At the optPBE-vdW level, CaMgCu2Sb2 [P-3m1] shows a N(E) within ~0.2 eV of EF of 0.092 states/eV per atom.